Calculated properties

Crystal  Space group  Case  Method  Remark  Result
SrNi3O4 (strontium nickel oxide)  No. 223  -  rigid-ion Morse (force field)  -  lowest zone-center optical phonon frequency (negative if imaginary) 101.6 cm^-1
MoTiGaC (molybdenum titanium gallium carbide)  No. 164  with the lattice vectors of MoCrGaC  LDA  -  density of states N(E) averaged over approximately EF ± 0.2 eV 0.298 states/eV per atom
Y3Ir2AgIn3 intermetallic  No. 189  P = 4 GPa  r2SCAN  -  change in cell volume -3.538 %
TaSe2 (tantalum diselenide)  No. 166  under biaxial strain of -0.8% in the (0001) plane  r2SCAN+D3(BJ)  -  strain component in the direction normal to (0001) 0.357 %
orthorhombic zinc silicon nitride  -  -  PBEsol  -  mh* (harmonic average over directions) 1.185 m_e
MnCo2Ga3 intermetallic  No. 123  -  r2SCAN  -  heat of formation -0.20 eV/atom
Ba2ZnWO6 (barium zinc tungstate)  No. 225  -  HSE06@PBE  -  calculated Eg 4.87 eV
La2MnZnAs2S2  P-4m2  +0.5% biaxial strain in the (100) plane  r2SCAN  -  largest on-site spin moment 4.042 Bohr magnetons
TiSSe  I212121  +2% uniaxial strain along [010]  GFN1-xTB (tight binding)  doubtful: it relaxed to a cell whose proportions differ from the given one's by over 8%  calculated Eg (direct) 1.024 eV
MnB4 (manganese tetraboride)  No. 58  uniaxial strain ε = +1.5% along [100]  r2SCAN  -  density of states N(E) averaged over approximately EF ± 0.2 eV 0.118 states/eV per atom; degree of spin polarisation around EF -19.61 %; largest on-site spin moment 0.706 Bohr magnetons; strain-induced change in total energy 2.517 meV per atom; axial stress under uniaxial loading (tensile positive) 7.606 GPa
BeAg2PbS4  I-42m  -  PET-MAD-S 1.6 (machine-learned potential)  -  stiffness matrix element C44 25.99 GPa; Poisson's ratio (Voigt–Reuss–Hill average) 0.356; polycrystalline longitudinal sound velocity 3.987 km/s; transverse sound velocity vt of the polycrystalline aggregate 1.884 km/s; θD from elastic constants 225.3 K
C6H8Al2O4  No. 2  uniaxial [001] strain of +2%, laterally clamped  rVV10  doubtful  mh* (harmonic average over directions) 1.263 m_e